Calculated properties

## Co6ZnGaSn4 in P6/mmm
hybrid DFT (HSE06) results
density of states within about 0.4 eV of the Fermi energy: 0.276 states/eV per atom
spin polarization near EF: -12.23 %
largest local spin magnetic moment μ_spin: 1.717 μB